According to HSE06 + spin-orbit coupling, holes in C4H8BNaO4 [C2/c] has a Seebeck coefficient at 900 K (doping 1e+18 per cm³) of 756 μV/K, a Seebeck coefficient at 900 K (doping 1e+19 per cm³) of 557 μV/K, a Seebeck coefficient at 900 K (doping 1e+20 per cm³) of 358 μV/K and a Seebeck coefficient at 900 K (doping 1e+21 per cm³) of 156 μV/K.

According to r²SCAN + spin-orbit coupling, holes in YAg3S3 [R-3] has a Seebeck coefficient at 900 K (doping 1e+18 per cm³) of 754 μV/K, a Seebeck coefficient at 900 K (doping 1e+19 per cm³) of 555 μV/K, a Seebeck coefficient at 900 K (doping 1e+20 per cm³) of 358 μV/K and a Seebeck coefficient at 900 K (doping 1e+21 per cm³) of 167 μV/K.